Computed values

HSEsol gives Ag₁₆Cd₇PtSi₈Se₂₄S₈ in Cm, No. 8 a volume of 23.8 Å³ per atom.

r²SCAN gives K4Ce3O7(O2) in Cm a density of 4.41 g/cm³, an energy above competing phases of 145 meV/atom and a cohesive energy of 5.11 eV/atom.

r2SCAN+rVV10 gives Ca₆PtI₁₀ in P1̄, No. 2 a formation energy of -1.63 eV per atom.

HSE predicts that In₄N₃F₃ in I2₁3, No. 199 has a formation energy of -0.95 eV per atom.

r²SCAN predicts that europium(III) borate in R3̄c, No. 167 has a net magnetic moment of 1.20 μB per atom.

HSE gives Cs2LaSb4O12Cl in R-3 a calculated band gap of 3.91 eV.

r²SCAN gives Cu₃Se₈ in R3̄, No. 148 a formation energy of -0.04 eV per atom.

r2SCAN+rVV10 predicts that disilver telluride in Cc, No. 9 (non-spin-polarized) has a density of 7.99 g/cm³ and a cohesive energy of 2.97 eV/atom. Experimentally, Ag2Te (P21/c) has a cohesive energy of 2.82 eV per atom (heats of formation). Experimentally, Ag2Te (hessite, P21/c) has a density of 8.4 g/cm³ (calculated from X-ray cell).

r²SCAN predicts that Sr₆Nb₇O₂₁ in R3̄, No. 148 has a bulk modulus of 194 GPa.

r2SCAN+rVV10 predicts that Ca12Bi8Sc11NbS16 in P-3m1 has a volume of 23.0 Å³ per atom.

r2SCAN+rVV10 gives CsLaS₂ in P6₃/mmc, No. 194 a formation energy of -2.20 eV per atom.

r²SCAN gives La2Be2SiO7 in C2/c a density of 5.25 g/cm³ and a cohesive energy of 6.71 eV/atom.